According to transition-state theory with Eckart tunneling on ωB97M-V//ωB97X-D3(BJ), the gas-phase abstraction In(CH3)3 + OH → In(CH2)(CH3)2 + H2O (remark: in ωB97M-V at 300 °C it's limited by collisions, so only an upper bound; overstated, as the saddle lies below the reactants) has a base-10 logarithm of the limiting high-pressure rate constant k_∞ in cm³ molecule⁻¹ s⁻¹ at 100 °C of -9.3, a base-10 logarithm of the limiting high-pressure rate constant k_∞ in cm³ molecule⁻¹ s⁻¹ at 200 °C of -9.2, a base-10 logarithm of the limiting high-pressure rate constant k_∞ in cm³ molecule⁻¹ s⁻¹ at 300 °C of -9.3 and a base-10 logarithm of the limiting high-pressure rate constant k_∞ in cm³ molecule⁻¹ s⁻¹ at 400 °C of -9.5.

According to r2SCAN on HSE06 geometries, a gallium–phosphorus divacancy (VGa–VP) in zinc-blende GaP in F-43m (charge +1, spin 1/2, about Cs symmetry, nucleus: Ga with 4 P at 2.34 to 2.38 Å, 2.35 Å from the atom with the most spin, mean of 2 alike) (remark: the isotropic part lacks core polarization; in a test radical the isotropic part was over 25% off the all-electron value) has an isotropic hf interaction constant a of ⁶⁹Ga of -39.1 MHz and a dipolar hyperfine coupling T(⁶⁹Ga) (A∥ = A_iso + 2T) of 3.93 MHz.

At the HSE06-D3(BJ)//r2SCAN+rVV10 level, a neutral C atom on N's site in pristine AlN(11-20) (calculated in a cell of 1.07 square nanometers) (remark: its k-points omit Γ, so the gap may be too wide) shows a calculated gap of the thin slab with its surface states (with C in the top atomic layer) of 2.74 eV, a highest occupied level of the slab (with C in the top atomic layer, relative to vacuum) of -6.25 eV, a lowest unoccupied level of the slab (with C in the top atomic layer, relative to vacuum) of -3.51 eV, a calculated gap of the thin slab with its surface states (with C in the second atomic layer) of 1.66 eV, a highest occupied level of the slab (with C in the second atomic layer, relative to vacuum) of -6.26 eV and a lowest unoccupied level of the slab (with C in the second atomic layer, relative to vacuum) of -4.60 eV.

According to r2SCAN molecular dynamics, the recoil ejection of SiF from the surface of β-Si3N4(0001) with 6.0 F and 6.0 NH per nm² (kick 25° from the outward normal at a random open azimuth to the group SiF as a whole, which has 3 Si-N bonds to the surface and whose Si lies 1.28 Å below the highest atom, 1.50 nm² cell at 0 K, one trajectory after a recoil of 21.89 eV) has a local moment μ(SiF) (within atomic spheres, t = 6.69 fs) of 0.00 μ_B, a local moment μ(SiF) (within atomic spheres, t = 12.6 fs) of 0.00 μ_B, a local moment μ(SiF) (within atomic spheres, t = 21.06 fs) of 0.36 μ_B, a local moment μ(SiF) (within atomic spheres, t = 30.51 fs) of 0.24 μ_B, a local moment μ(SiF) (within atomic spheres, t = 41.41 fs) of 0.04 μ_B and a local moment μ(SiF) (within atomic spheres, t = 54.11 fs) of 0.00 μ_B.

At the harmonic transition-state theory on optB88-vdW//rev-vdW-DF2 level, BH3* → BH2* + H* on acac-precovered Ru(0001) (2.5 acac/nm²) (1.59 nm² cell, acac: acetylacetonate) (remark: the same calculation in rev-vdW-DF2 missed its lab check on clean surfaces' barriers) shows a log10 k_f(200 °C) in s⁻¹ of 11.0, a log10 k_f(300 °C) in s⁻¹ of 11.5, a log10 k_f(400 °C) in s⁻¹ of 11.8 and a log10 of the reverse rate coefficient in s⁻¹ per surface site at 300 °C, for unit coverages of the reacting species of 13.1.

At the ωB97M-V//ωB97X-D3(BJ) level, gaseous Cu(CNMe) (name: (methyl isocyanide)copper) (remark: not checked against measurements) shows an IE_v of 5.35 eV, an adiabatic ionisation energy of 5.34 eV, an adiabatic electron affinity (anion is a weakly bound complex of fragments) of 0.89 eV and a vertical detachment energy of the anion (weakly bound fragments) of 1.54 eV.

At the transition-state theory on HSE06-D3(BJ)//r2SCAN+rVV10 level, the reaction O-H* + (O)2HfCl2* → (O)3HfCl* + HCl (later ligand exchange; following O-H* + HfCl4 → O-HfCl3* + HCl and then O-H* + O-HfCl3* → (O)2HfCl2* + HCl; the grafted Hf is bonded to three O of the surface; one surface proton has also moved) on hydroxylated m-HfO2(001) with 7.6 bridging OH groups per nm² (cell cross-section 1.06 nm² parallel to the surface) (remark: r2SCAN+rVV10 missed its lab check on barriers; may be largely strain; the products lie above the transition state; the saddle may be that of another motion) shows a log10 of k in 1/s for the activated step at a temperature of 100 °C of -5.3, a log10 of k in 1/s for the activated step at a temperature of 200 °C of -1.2, a log10 of k in 1/s for the activated step at a temperature of 300 °C of 1.5 and a log10 of k in 1/s for the activated step at a temperature of 400 °C of 3.4.

At the RPBE on r2SCAN+rVV10 geometries level, one Sn atom on free-standing monolayer 1T-HfS2 with one S vacancy in the upper face (remark: the same calculation in r2SCAN+rVV10 missed its lab check) shows an E_b at the lowest-energy site, relative to the free atom (positive = bound) of 2.36 eV, an energy of the transition state for crossing the sheet, with the free atom as zero of 1.53 eV, a ΔE_min (ref. adatom on pristine sheet) of -0.76 eV and an energy at the through-sheet saddle point with respect to an adatom on the defect-free sheet of 3.13 eV.

According to r2SCAN+rVV10, one Co atom on a free-standing octahedral (1T) PtS2 monolayer missing one S atom from its upper face (activated state for permeation through the membrane) has a deformation energy, E_def, of the 2D sheet of 2.42 eV.

According to PBEsol ΔSCF on HSE06 geometries, a Ge atom (bonded to 1 O at 1.78 Å and 3 Ge at 2.44 to 2.49 Å; 0.8 Å into the Ge from the interface) in a stack of model of the nitrided Ge(001)–GeO2 interface (remark: atoms' shifts narrowly missed their lab check; one small model of the interface) has a Ge 2p chemical shift from the average binding energy in the bulk-like region of the elemental Ge of 0.45 eV, a Ge 2p BE shift due to initial-state effects, relative to the average BE inside the Ge of 0.13 eV and a Ge 2p final-state shift vs. the mean BE inside the Ge layer of 0.32 eV.

According to r2SCAN-D4//ωB97X-D3(BJ), the gas-phase DEA reaction InBr3(CO) + e⁻ → InBr2(CO) + Br⁻ (remark: not checked against measurements) has a thermochemical threshold E_th(0 K) of -0.06 eV.

At the B2GP-PLYP-D3(BJ)//ωB97X-D3(BJ) level, the gas-phase dissociative electron attachment e⁻ + InH2(NMe3) → InH(NMe3)⁻ (as loosely held pieces) + H (remark: not checked against measurements) shows a thermochemical threshold E_th(0 K) of 1.75 eV.

At the transition-state theory on optB88-vdW//r2SCAN+rVV10 level, HfCl4 adsorbed on a full inhibitor layer of trimethoxy(propyl)silane (bound by Si(nPr)(OMe)3 → SiC5H13O2* + CH3O*; 1.3 per nm²) on bare C54-TiSi2(001) (1.57 nm² cell, gas at 10 Pa) (remark: not checked against measurements; the slab has a lower form; with estimated vibrations) shows a log10(equilibrium coverage) of the molecularly adsorbed species at 250 °C, as a fraction of sites and with reactions neglected of -1.1.

According to r2SCAN-D4//PBE0-D3(BJ), the gas-phase reaction TiCl3(Me-amd) → TiCl2(Me-amd) + Cl (Me-amd: N,N'-dimethylacetamidinato) has a bond dissociation energy at 298 K (as an enthalpy) of 358.7 kJ/mol.

At the ωB97M-V/SMD//B3LYP-D4 with no outer waters level, aqueous-phase [Fe(OH)2(H2O)3] (distorted trigonal bipyramidal, quintet) shows a Fe partial atomic charge (IAO) of 1.37 e, a mean IAO charge of the aqua ligands of 0.07 e, a mean partial charge per coordinated hydroxide in the intrinsic atomic orbital basis of -0.79 e, a maximum hydrogen IAO charge of 0.431 e and a spin density condensed to the iron atom of 3.75.

At the r2SCAN + T-matrix and Boltzmann transport level, the H interstitial (H(i)) in diamond (C) (q = -1, n_def = 1 × 10²⁰ cm⁻³, no scattering by free carriers) (remark: this method missed its lab check on dopants that give free carriers) shows an avg. phonon-defect relaxation rate 1/τ_def (f = 4 THz) of 0.15 ns⁻¹, an avg. phonon-defect relaxation rate 1/τ_def (f = 6 THz) of 0.81 ns⁻¹, an avg. phonon-defect relaxation rate 1/τ_def (f = 8 THz) of 3.0 ns⁻¹, an avg. phonon-defect relaxation rate 1/τ_def (f = 12 THz) of 24 ns⁻¹, an avg. phonon-defect relaxation rate 1/τ_def (f = 16 THz) of 84 ns⁻¹ and an avg. phonon-defect relaxation rate 1/τ_def (f = 24 THz) of 57 ns⁻¹.